[HSE06 + SOC] monoclinic SrTiV2O8 [C2/m, monoclinic], electron carriers: thermopower S with 1e+18 carriers/cm³ at 900 K = -678 μV K⁻¹, thermopower S with 1e+19 carriers/cm³ at 900 K = -480 μV K⁻¹, thermopower S with 1e+20 carriers/cm³ at 900 K = -283 μV K⁻¹, thermopower S with 1e+21 carriers/cm³ at 900 K = -100 μV K⁻¹
[r²SCAN + SOC] GaC4N2H4Cl3 [C2/c], holes: thermopower S with 1e+18 carriers/cm³ at 900 K = 821 μV K⁻¹, thermopower S with 1e+19 carriers/cm³ at 900 K = 623 μV K⁻¹, thermopower S with 1e+20 carriers/cm³ at 900 K = 424 μV K⁻¹, thermopower S with 1e+21 carriers/cm³ at 900 K = 226 μV K⁻¹
[HSE06 + SOC] monoclinic MgTiSiO5 [Cc, monoclinic], hole transport: thermopower S with 1e+18 carriers/cm³ at 900 K = 861 μV K⁻¹, thermopower S with 1e+19 carriers/cm³ at 900 K = 663 μV K⁻¹, thermopower S with 1e+20 carriers/cm³ at 900 K = 464 μV K⁻¹, thermopower S with 1e+21 carriers/cm³ at 900 K = 266 μV K⁻¹
[HSE06 + SOC] monoclinic Ag6Te2Se [C2/m, monoclinic], electron carriers: thermopower S with 1e+18 carriers/cm³ at 900 K = -54 μV K⁻¹, thermopower S with 1e+19 carriers/cm³ at 900 K = -90 μV K⁻¹, thermopower S with 1e+20 carriers/cm³ at 900 K = -78 μV K⁻¹
[HSE06 + SOC] hexagonal LaTiGe3 [P63/mmc, hexagonal], electron carriers: thermopower S with 1e+18 carriers/cm³ at 900 K = -16 μV K⁻¹, thermopower S with 1e+19 carriers/cm³ at 900 K = -16 μV K⁻¹, thermopower S with 1e+20 carriers/cm³ at 900 K = -16 μV K⁻¹, thermopower S with 1e+21 carriers/cm³ at 900 K = -19 μV K⁻¹
[r²SCAN + SOC] TlPt2Se3 [P-3m1], electrons (remark: The undoped crystal's own electrons and holes change the coefficient by 10 μV/K or more up to 10¹⁸ per cm³ at 600 K and up to 10¹⁹ at 900 K, and the second set's often at heavier doping and lower temperature too. Those values hang on the gap, and on giving electrons and holes the same relaxation time. r2SCAN usually makes a gap too narrow. HSE06 gives these bands a gap of 0.92 eV): thermopower S with 1e+18 carriers/cm³ at 900 K = -43 μV K⁻¹, thermopower S with 1e+19 carriers/cm³ at 900 K = -374 μV K⁻¹, thermopower S with 1e+20 carriers/cm³ at 900 K = -321 μV K⁻¹, thermopower S with 1e+21 carriers/cm³ at 900 K = -137 μV K⁻¹
[r²SCAN + SOC] hexagonal mercury monoxide, hole transport: thermopower S with 1e+18 carriers/cm³ at 900 K = 814 μV K⁻¹, thermopower S with 1e+19 carriers/cm³ at 900 K = 621 μV K⁻¹, thermopower S with 1e+20 carriers/cm³ at 900 K = 423 μV K⁻¹, thermopower S with 1e+21 carriers/cm³ at 900 K = 228 μV K⁻¹
[r²SCAN + SOC] monoclinic Ca3P2 (tricalcium diphosphide) [C2/m, monoclinic], electron carriers: thermopower S with 1e+18 carriers/cm³ at 900 K = -777 μV K⁻¹, thermopower S with 1e+19 carriers/cm³ at 900 K = -579 μV K⁻¹, thermopower S with 1e+20 carriers/cm³ at 900 K = -381 μV K⁻¹, thermopower S with 1e+21 carriers/cm³ at 900 K = -184 μV K⁻¹
[r²SCAN + SOC] tetragonal Cu2BeSnTe4 [I-4, tetragonal], electron carriers (remark: The undoped crystal's own electrons and holes change the coefficient by 10 μV/K or more up to 10¹⁸ per cm³ at 300 K, up to 10¹⁹ at 600 K and up to 10²⁰ at 900 K, and the second set's often at heavier doping and lower temperature too. Those values hang on the gap, and on giving electrons and holes the same relaxation time. r2SCAN usually makes a gap too narrow. HSE06 gives these bands a gap of 0.57 eV): thermopower S with 1e+18 carriers/cm³ at 900 K = -32 μV K⁻¹, thermopower S with 1e+19 carriers/cm³ at 900 K = -63 μV K⁻¹, thermopower S with 1e+20 carriers/cm³ at 900 K = -169 μV K⁻¹, thermopower S with 1e+21 carriers/cm³ at 900 K = -84 μV K⁻¹
[r²SCAN + SOC] Ag3GeF7 [Cm], holes (remark: The undoped crystal's own electrons and holes change the coefficient by 10 μV/K or more up to 10¹⁹ per cm³ at 900 K, and the second set's often at heavier doping and lower temperature too. Those values hang on the gap, and on giving electrons and holes the same relaxation time. r2SCAN usually makes a gap too narrow. HSE06 gives these bands a gap of 2.51 eV; The holes are so heavy that they may hop rather than move in bands, which the calculation assumes): thermopower S with 1e+18 carriers/cm³ at 900 K = 176 μV K⁻¹, thermopower S with 1e+19 carriers/cm³ at 900 K = 604 μV K⁻¹, thermopower S with 1e+20 carriers/cm³ at 900 K = 416 μV K⁻¹, thermopower S with 1e+21 carriers/cm³ at 900 K = 214 μV K⁻¹
[r²SCAN + SOC] Ba3V2O8 [R-3m], electrons: thermopower S with 1e+18 carriers/cm³ at 900 K = -804 μV K⁻¹, thermopower S with 1e+19 carriers/cm³ at 900 K = -606 μV K⁻¹, thermopower S with 1e+20 carriers/cm³ at 900 K = -407 μV K⁻¹, thermopower S with 1e+21 carriers/cm³ at 900 K = -210 μV K⁻¹
[HSE06 + SOC] 6H-SiC [P63mc], holes: thermopower S with 1e+18 carriers/cm³ at 900 K = 732 μV K⁻¹, thermopower S with 1e+19 carriers/cm³ at 900 K = 534 μV K⁻¹, thermopower S with 1e+20 carriers/cm³ at 900 K = 337 μV K⁻¹, thermopower S with 1e+21 carriers/cm³ at 900 K = 155 μV K⁻¹
[r²SCAN + SOC] tetragonal YB4 (yttrium tetraboride) [P4/mbm, tetragonal], electron carriers (remark: The undoped crystal's own electrons and holes change the coefficient by 10 μV/K or more up to 10²¹ per cm³ at 300 K, up to 10²¹ at 600 K and up to 10²¹ at 900 K, and the second set's often at heavier doping and lower temperature too. Those values, of which some even have their sign reversed, hang on the overlap, and on giving electrons and holes the same relaxation time. r2SCAN can close a real gap. HSE06 gives these bands no gap): thermopower S with 1e+18 carriers/cm³ at 900 K = 2 μV K⁻¹, thermopower S with 1e+19 carriers/cm³ at 900 K = 2 μV K⁻¹, thermopower S with 1e+20 carriers/cm³ at 900 K = 1 μV K⁻¹, thermopower S with 1e+21 carriers/cm³ at 900 K = -8 μV K⁻¹
[HSE06 + SOC] monoclinic RbAuI3 [C2/m, monoclinic], hole transport: thermopower S with 1e+18 carriers/cm³ at 900 K = 57 μV K⁻¹, thermopower S with 1e+19 carriers/cm³ at 900 K = 436 μV K⁻¹, thermopower S with 1e+20 carriers/cm³ at 900 K = 267 μV K⁻¹, thermopower S with 1e+21 carriers/cm³ at 900 K = 85 μV K⁻¹
[HSE06 + SOC] tetragonal MgAs4 [P41212, tetragonal], electron carriers: thermopower S with 1e+18 carriers/cm³ at 900 K = -705 μV K⁻¹, thermopower S with 1e+19 carriers/cm³ at 900 K = -509 μV K⁻¹, thermopower S with 1e+20 carriers/cm³ at 900 K = -312 μV K⁻¹, thermopower S with 1e+21 carriers/cm³ at 900 K = -137 μV K⁻¹
[HSE06 + SOC] BaGeSi3O9 [P-6c2], electrons: thermopower S with 1e+18 carriers/cm³ at 900 K = -557 μV K⁻¹, thermopower S with 1e+19 carriers/cm³ at 900 K = -360 μV K⁻¹, thermopower S with 1e+20 carriers/cm³ at 900 K = -176 μV K⁻¹